Q: What does ωB97X-D3(BJ) give for gaseous CuCp(CNMe) (name: (cyclopentadienyl)(methyl isocyanide)copper)?
A: The minimum Cu–C distance between central atom and ligand is 1.833 Å, the max. central atom-ligand distance d(Cu-C) is 2.217 Å and the C–Cu–Cp bond angle is 180 degrees.

Task: estimate the ωB97X-D3(BJ) result for gaseous CuCp(C2Me2) (name: (2-butyne)(cyclopentadienyl)copper).
Answer: minimum Cu–C distance between central atom and ligand 2.004 Å, max. central atom-ligand distance d(Cu-C) 2.236 Å and C2Me2-Cu-Cp angle 179 degrees